## CuNpPO in P4/nmm, tetragonal, [001] axis strained by +2.4%, remaining dimensions unchanged
GGA-PBEsol results
density of electronic states g(E) within roughly 0.2 eV on either side of the Fermi level: 1.375 states/eV per atom
spin polarisation near the Fermi level: 94.94 %
maximum spin magnetic moment on a single atom: 3.217 Bohr magnetons
energy relative to the unstrained structure: 4.793 meV atom⁻¹
longitudinal stress in uniaxial tension (+) or compression (−): 4.720 GPa

## TiLu2CaP4 in P2/m, monoclinic
MACE-MPA-0 (machine-learned potential) results
volume per atom: 20 Å^3/atom